Simulation summary

According to hybrid DFT (HSE06), an Al atom (bonded to 6 O at 1.84 to 2.02 Å; 1.2 Å into the amorphous Al2O3 from the interface) in a stack of amorphous Al2O3 on amorphous In3GaZn2O8 (remark: one small model of the interface) has a ground-state intrinsic atomic orbital charge q_IAO of Al of 1.26 e.
According to hybrid DFT (HSE06), an Al atom (bonded to 6 O at 1.82 to 2.11 Å; 3.4 Å into the amorphous Al2O3 from the interface) in a stack of Al2O3 on the In-terminated (001) face of InAs (remark: one small model of the interface) has a ground-state intrinsic atomic orbital charge q_IAO of Al of 1.29 e.
At the hybrid DFT (HSE06) level, an Al atom (bonded to 4 O at 1.81 to 2.27 Å, 2 C at 2.12 to 2.33 Å and 1 Si at 2.49 Å; 2.3 Å from the defect's centre; 0.8 Å into the amorphous Al2O3 from the interface at the C face (000-1) of 4H-SiC) at a C dangling bond (backed by three Si) (charge -1; 0.9 Å into the 4H-SiC from the interface at the C face (000-1) of 4H-SiC) in a stack of Al2O3 on (0001) 4H-SiC (remark: one small model of the interface) shows a ground-state intrinsic atomic orbital charge q_IAO of Al of 1.10 e.
At the hybrid DFT (HSE06) level, an Al atom (bonded to 6 O at 1.84 to 1.99 Å; at the interface) in a stack of amorphous HfO2 on amorphous Al2O3 (remark: one small model of the interface) shows a ground-state intrinsic atomic orbital charge q_IAO of Al of 1.19 e.
At the hybrid DFT (HSE06) level, an Al atom (bonded to 3 O at 1.78 to 1.82 Å and 1 Al at 2.58 Å; 1.8 Å from the defect's centre; 1.9 Å into the amorphous Al2O3 from the interface at the Ga face (0001) of GaN) at an O vacancy (charge 0; 2.7 Å into the amorphous Al2O3 from the interface at the Ga face (0001) of GaN) in a stack of Al2O3/GaN(0001) interface (remark: one small model of the interface; the glass has partly ordered) shows a ground-state intrinsic atomic orbital charge q_IAO of Al of 0.94 e.
At the hybrid DFT (HSE06) level, an Al atom (bonded to 4 O at 1.71 to 1.85 Å; 2.7 Å from the defect's centre; 4.4 Å into the amorphous Al2O3 from the interface) at an O vacancy (charge +2; 5.2 Å into the amorphous Al2O3 from the interface) in a stack of amorphous ZrO2 film on amorphous Al2O3 (remark: one small model of the interface; includes a wider rearrangement of the stack) shows a ground-state intrinsic atomic orbital charge q_IAO of Al of 1.38 e.
At the hybrid DFT (HSE06) level, an Al atom (bonded to 4 O at 1.73 to 1.84 Å; 3.1 Å from the defect's centre; 2.9 Å into the amorphous Al2O3 from the interface) at interstitial H (charge -1; 2.2 Å into the amorphous Al2O3 from the interface) in a stack of amorphous Al2O3 film on amorphous SiO2 (remark: one small model of the interface; includes a wider rearrangement of the stack) shows a ground-state intrinsic atomic orbital charge q_IAO of Al of 1.40 e.
At the hybrid DFT (HSE06) level, an Al atom (bonded to 3 O at 1.72 to 1.74 Å and 1 N at 2.00 Å; bonded to the added N; 3.8 Å into the amorphous Al2O3 from the interface) at an O vacancy with added N (charge +3; spin moment 2 μB; 2.2 Å into the amorphous Al2O3 from the interface) in a stack of amorphous Al2O3 on amorphous InGaZnO4 (remark: one small model of the interface; includes a wider rearrangement of the stack; atoms move off their sites) shows a ground-state intrinsic atomic orbital charge q_IAO of Al of 1.33 e.
According to hybrid DFT (HSE06), an Al atom (bonded to 4 N at 1.90 to 1.91 Å; 3.4 Å from the defect's centre; 1.0 Å into the Al0.25Ga0.75N from the interface at the N face (000-1) of GaN) at interstitial H (charge +1; 0.2 Å into the GaN from the interface at the N face (000-1) of GaN) in a stack of coherent epitaxial film of Al0.25Ga0.75N on the (0001) surface of GaN (remark: one small model of the interface; the alloy is an ordered stand-in) has a ground-state intrinsic atomic orbital charge q_IAO of Al of 1.09 e.
According to hybrid DFT (HSE06), an Al atom (bonded to 4 O at 1.72 to 1.80 Å; 1.5 Å into the amorphous Al2O3 from the interface) in a stack of Al2O3/In0.5Ga0.5As(110) interface (remark: one small model of the interface; the alloy is an ordered stand-in) has a ground-state intrinsic atomic orbital charge q_IAO of Al of 1.35 e.
According to hybrid DFT (HSE06), an Al atom (bonded to 4 O at 1.81 to 2.05 Å and 1 N at 1.90 Å; bonded to the added N; 2.1 Å into the amorphous Al2O3 from the interface) at an O vacancy with added NH (charge 0; at the interface) in a stack of amorphous Al2O3 film on amorphous InGaZn4O7 (remark: one small model of the interface; includes a wider rearrangement of the stack; atoms move off their sites) has a ground-state intrinsic atomic orbital charge q_IAO of Al of 1.27 e.